Computed values

Calculations on La5Au (space group P4/mmm) with optPBE-vdW (remark: doubtful: it includes the strain energy of another functional's geometry) yield a ΔEf of -0.28 eV/atom.

Calculations on ordered YAs0.2Sb0.8 (space group I4/mmm) with vdW-DF3-opt1 yield a D(E) averaged from about 0.2 eV below to about 0.2 eV above EF of 0.131 states/eV per atom.

With DFT-PBEsol, we obtain for Mn3Sn(0001) (space group P6_3/mmc) (8.5 Å slab) a γ_surf of 1.95 J/m².

With rev-vdW-DF2, we obtain for an isolated sheet of Sn3S4Se2 (space group C2/m) (N = 2 layers) an ionization energy of 6.28 eV.

With DFT-HSE06, we obtain for Cu2HfSe3(110) (space group C2/m) (3.7 Å slab) a γ_surf of 0.32 J/m².

Calculations on Bi_Sn (site 1 of 3) in Ba2CuZn3Sn4 (space group C222) (sublattice concentration 1/12) with DFT-HSE06 yield a D(E) averaged from about 0.4 eV below to about 0.4 eV above EF of 0.278 states/eV per atom.

Calculations on Sb_B[0] (site 2 of 2) in InGa2B2Sb5 (space group Cm) (30-atom supercell) with DFT-HSE06 yield a D(E) averaged from about 0.4 eV below to about 0.4 eV above EF of 0.123 states/eV per atom.

Calculations on Zn4SnPbGe2As8 (space group C2) with DFT-r2SCAN yield a mean atomic volume of 24.2 A^3/atom.